First-principles data

We ran PET-MAD-S 1.6+D3(BJ) (machine-learned potential) on ordered GaTe0.25S0.75 (P3m1) (-2.25% biaxial strain in the (0001) plane, other dimensions held) and found that its strain energy is 9.853 meV/atom and its average in-plane stress (tensile positive) is -3.162 GPa.
When MgSc3Co2 (P4/mmm) is calculated with optB88-vdW, the N(E) within ~0.4 eV of EF is 0.682 states/eV per atom, the degree of spin polarisation around EF is 12.26 % and the largest atomic spin magnetic moment is 0.630 μ_B.
We ran DFT (PBEsol) on Al2InP3 (P6_322) (-2.4% biaxial strain in the (10-10) plane) and found that its N(E) within ~0.4 eV of EF is 0.277 states/eV per atom, its strain energy is 8.669 meV/atom and its average in-plane stress (tensile positive) is -3.800 GPa.
We ran PET-OMAD-S (machine-learned potential) on MgTiN2 (R-3m) (+1% biaxial strain in the (0001) plane) and found that its strain energy is 3.110 meV/atom and its average in-plane stress (tensile positive) is 5.073 GPa.
We ran DFT (PBEsol) on AgMn2GaSe4 (I-42m) (remark: not the ground state) and found that its Voigt–Reuss–Hill shear modulus is 14.72 GPa, its Young's modulus E in the Hill approximation is 40.77 GPa, its elastic modulus C11 is 72.81 GPa, its elastic modulus C12 is 55.86 GPa, its elastic modulus C13 is 51.56 GPa and its elastic modulus C33 is 67.78 GPa.
We ran TASK on 1T-SnSe2 (P-3m1) (+1.12% shear strain between [11-20] and [0001]) and found that its calculated energy band gap is 1.45 eV. Experiment gives SnSe2 (P-3m1) a band gap of 1.0 eV (n-type).
We ran MS0 on MgHfO3 (R-3) (remark: doubtful) and found that its harmonic mean of the directional hole effective masses is 2.136 m_0.
We ran HSE06 hybrid DFT on calcite CaCO3 (R-3c) (+1.5% biaxial strain in the (10-10) plane) and found that its calculated energy band gap is 7.03 eV.
We ran r²SCAN+rVV10 on MgScInS4 (Imma) and found that its calculated minimum direct band gap is 1.114 eV.
When SnC (P3m1) (+0.8% biaxial strain in the (0001) plane) is calculated with r2SCAN meta-GGA (remark: doubtful), the static dielectric constant ε0 is 13.4.
When SrMg2Sn2 (I4/mmm) is calculated with r2SCAN meta-GGA, the heat of formation is -0.30 eV per atom.
We ran DFT (PBEsol) on ordered Cd0.8Zn0.2S0.8Se0.2 (R3m) and found that its heat of formation is -0.65 eV per atom.
When ordered In0.75Al0.25P0.5As0.5 (C2) is calculated with DFT (PBEsol), the lowest Γ-point phonon frequency excluding acoustic modes (imaginary reported as negative) is 60.69 1/cm.
We ran HISS+SOC on MgNb2Si2 (P4/mbm) and found that its atomic volume is 15.8 Å³ per atom.
When InGa2B2As5 (R3m) (at 1.5 GPa) is calculated with SevenNet-0 (machine-learned potential), the lowest Γ-point phonon frequency excluding acoustic modes (imaginary reported as negative) is 28.32 1/cm.
When Sr3Sc2Au2O5Se2 (I4/mmm) is calculated with MACE-MPA-0 (machine-learned potential) (remark: without LO-TO splitting), the maximum zone-center phonon frequency (no LO-TO splitting) is 708 1/cm.
When LaLuZrGa2 (I-4m2) (at 4 GPa) is calculated with DFT (PBEsol) (remark: without LO-TO splitting), the maximum zone-center phonon frequency (no LO-TO splitting) is 240 1/cm.
We ran DFT (PBEsol) on ReO3 (P6_322) and found that its calculated energy band gap is 0.00 eV. Experiment gives ReO3 (Pm-3m) a band gap of 0 eV (metallic, no gap).
We ran r2SCAN meta-GGA on TiGeSi (P4/mmm) and found that its N(E) within ~0.2 eV of EF is 0.720 states/eV per atom, its ħω_p (directional average) is 5.489 eV, its intraband plasma energy for polarisation parallel to the basal plane is 5.556 eV, its Drude ħω_p (c-axis component) is 5.350 eV, its directionally averaged resistivity–mean free path product is 9.350 10⁻¹⁶ Ω m² and its ρ0λ within the basal plane is 9.167 10⁻¹⁶ Ω m².
When IrNiCuAl3 (P4mm) is calculated with optB88-vdW, the N(E) within ~0.2 eV of EF is 0.262 states/eV per atom.
We ran MACE-MPA-0 (machine-learned potential) on Ca4Pt2FeNiN2 (I4/mmm) (+0.8% biaxial strain in the (001) plane) and found that its strain energy is 1.272 meV/atom and its average in-plane stress (tensile positive) is 1.434 GPa.
When Mg2Co3Ga (R-3m) (-1% biaxial strain in the (0001) plane) is calculated with r²SCAN+rVV10, the net spin moment is 0.70 μB per atom.
When GaAlNP (P-4m2) is calculated with HSE06 hybrid DFT (remark: doubtful), the calculated minimum direct band gap is 0.405 eV.
We ran r2SCAN meta-GGA on BAl4N2As3 (I-4m2) and found that its crystal density is 4.036 g/cm3, its mean nearest-neighbour distance is 2.056 Å, its cell parameter a is 3.509 Å, its lattice parameter c is 24.83 Å and its mean B-site bond distance (CN = 4) is 2.102 Å.